First-principles data

- ordered In0.5Ga0.5S, atomically thin sheet, 2L, parallel, top-layer S over bottom-layer In: HSE06@PBE (remark: doubtful) E_vac − E_VBM 6.79 eV
- SnS2, sheet, two layers, parallel, S over Sn: r2SCAN E_vac − E_VBM 7.05 eV